MgS (P63mc), (10-10) surface, 10.3 Å film by HSE06@PBE → CBM depth below vacuum 3.19 eV
ordered Ga0.75Al0.25P0.25As0.75 (Cm), (010) slab, slab thickness = 9.9 Å by rSCAN → CBM depth below vacuum 4.31 eV
BiCuSeO (P4/nmm), (100) surface, 7.8 Å film by TPSS → CBM depth below vacuum 3.63 eV
ordered Sc0.6In0.2Al0.2N (I4mm), (110) slab, slab thickness = 4.5 Å by GGA-PBEsol → CBM depth below vacuum 3.13 eV
B3 aluminum phosphide, (110) slab, slab thickness = 3.9 Å by GGA-PBE → CBM depth below vacuum 3.76 eV
lanthanum tantalate (C2/c), (010) slab, slab thickness = 5.7 Å by GGA-PBEsol → CBM depth below vacuum 2.80 eV
CsHClF (Ima2), (010) surface, 6.9 Å film by DFT-LDA → CBM depth below vacuum 2.03 eV
K2Te (Fm-3m), (111) surface, 14.3 Å film by GGA-PBE → CBM depth below vacuum 1.45 eV
ordered Hf0.5Zr0.5C (R-3m), (10-10) slab, slab thickness = 3.8 Å by GGA-PBE → CBM depth below vacuum 3.13 eV
WSSe, neutral W vacancy in a sheet, 36-atom supercell by r²SCAN (remark: doubtful) → CBM depth below vacuum 4.81 eV
ordered Sb2Se1.5Te1.5 (Cm), atomically thin sheet, 1-layer slab by r²SCAN+D3(BJ) (remark: doubtful) → CBM depth below vacuum 4.25 eV
aluminum bromide (C2/m), atomically thin sheet, 3-layer slab by PBEsol+D3(BJ) → CBM depth below vacuum 2.84 eV
SnSb2S2Te2, neutral S on the Te site (next to 3 Sb) in a sheet, biaxial strain ε_∥ = -0.5%, cell size 28 atoms by HSE (remark: doubtful) → CBM depth below vacuum 4.29 eV
indium monotelluride (P63/mmc), atomically thin sheet, 1-layer slab by HSE06@PBE → CBM depth below vacuum 3.58 eV
B1 cesium chloride, (110) slab, slab thickness = 9.8 Å by PBEsol+D3(BJ) → CBM depth below vacuum 1.18 eV
SnGe2Te3 (Cm), (010) slab, slab thickness = 8.5 Å by GGA-PBEsol → CBM depth below vacuum 4.05 eV